{"formula": "SiO2(101) (α-cristobalite, 4.9 single silanols/nm²)", "case": "band of the Si-O stretch of OH bonded to Hf and Si (one mode per cell) at the reacting site after the step O-HfCl3* + glycol → O-HfCl2(OCH2CH2OH)* + HCl (earlier: HfCl4 binds at O-H and loses Cl as HCl), 1.6 nm² supercell", "xc": "rev-vdW-DF2", "remark": "the product may have lower forms", "mean length of the stretching bonds [Å]": 1.689}